DFT results

Within rev-vdW-DF2, NaMnAs [P4/nmm] (remark: not the ground state) is found to have a ΔEf of -0.28 eV atom⁻¹.

Within vdW-DF, trigonal Rh3Ni2Cu [P3m1] (remark: doubtful: it includes the strain energy of another functional's geometry) is found to have a ΔEf of 0.11 eV atom⁻¹.

Within PET-OMat-S (machine-learned potential), tetragonal Hg3Sn2Se5 [I4/mmm] is found to have a ΔEf of -0.21 eV atom⁻¹.

monoclinic GaAlBSb3 [Cm] was studied in HSE06, where its ΔEf equals 0.03 eV atom⁻¹.